First-principles data

| Crystal | System | Functional | Result |
|---|---|---|---|
| h-BN-like ZnO with 16.7% Mn substitution on the cation sublattice, layers constrained to be planar | stress-free, one quasi-random Zn40Mn8O48 cell | r2SCAN+rVV10 | effective coordination number of Zn 4.4; mean bond length of Zn 2.029 Å; effective coordination number of Mn 4.7; mean bond length of Mn 2.098 Å; effective coordination number of O 4.5; mean bond length of O 2.040 Å |
| rock salt ZnS with Ca on 25% of the cation sites | stress-free, one quasi-random Zn36Ca12S48 cell | r2SCAN+rVV10 | effective coordination number of Zn 4.6; mean bond length of Zn 2.447 Å; effective coordination number of Ca 5.8; mean bond length of Ca 2.787 Å; effective coordination number of S 4.4; mean bond length of S 2.500 Å |
| layered hexagonal (held flat) Zn0.67Mg0.33O with Al on 12.5% of the cation sites and compensating vacancies on 6.25% of the cation sites | stress-free, one quasi-random Zn23Mg16Al6O48 cell | r2SCAN+rVV10 | effective coordination number of Zn 4.6; mean bond length of Zn 2.031 Å; effective coordination number of Mg 4.7; mean bond length of Mg 2.014 Å; effective coordination number of Al 4.4; mean bond length of Al 1.842 Å |
| rock salt Zn0.67Mg0.33O with Se on 8.33% of the anion sites | stress-free, one quasi-random Zn32Mg16O44Se4 cell | r2SCAN+rVV10 | effective coordination number of Zn 4.9; mean bond length of Zn 2.115 Å; effective coordination number of Mg 5.6; mean bond length of Mg 2.115 Å; effective coordination number of O 5.4; mean bond length of O 2.108 Å |